DFT results

Crystal & System & Method & Remark & C_Q(¹⁷O) [MHz] \\
\hline
InGaZnO₄ (amorphous) & O atom (bonded to 1 Ga and 3 Zn; 2.89 Å from the defect) at an O vacancy (charge +2; the missing O was bonded to 1 Ga and 2 Zn; nearest metals Zn at 2.0 Å, Zn at 2.0 Å, Ga at 2.6 Å, Ga at 2.9 Å and In at 3.7 Å) & LAK on r2SCAN geometries & such values missed their lab check; a learned potential made the glass; includes a lasting rearrangement of the glass & -1.83 \\